Calculated properties

LAK on r²SCAN geometries predicts that an O atom (bonded to 2 In and 1 Zn; 3.45 Å from the defect) at an O vacancy (charge +2; the missing O was bonded to 1 In, 1 Ga and 2 Zn; nearest metals Zn at 2.1 Å, Zn at 2.3 Å, In at 2.5 Å, Zn at 3.0 Å and Ga at 3.1 Å) in amorphous InGaZnO4 (cooled at 3 K/ps) (remark: such values missed their lab check; a learned potential made the glass; includes a lasting rearrangement of the glass) has a quadrupole coupling C_Q of ¹⁷O of 4.58 MHz.
r²SCAN+rVV10 predicts that the reaction Ga* + HCOOH(g) → Ga(HCOO)* + H* (on O) at a top Ga atom (originally bonded to 3 O) on clean (010) facet of β-Ga<sub>2</sub>O<sub>3</sub> (1.37 nm² surface cell) (remark: not checked against measurements; the surface is metastable, as it has a lower form) has a reaction energy of the ligand's uptake of -3.54 eV.
r²SCAN+rVV10 predicts that Pca2₁ ZrO<sub>2</sub> with 6.25% Gd on cation sites, compensated by vacancies on 1.56% of O sites ((111) film, +2% biaxial strain, Zr<sub>30</sub>Gd<sub>2</sub>O<sub>63</sub> SQS cell, single domain, axis 1 = long axis, axis 3 ∥ P (fluorite reference)) has a clamped-ion elastic constant C33 of 407 GPa.
CCSD(T)//PBE0-D3(BJ) predicts that the gas-phase reaction Ag(acac) + H2O → Ag(OH) + Hacac (acac: acetylacetonato) (remark: not checked against measurements) has a reaction enthalpy at 298 K of 93.7 kJ/mol.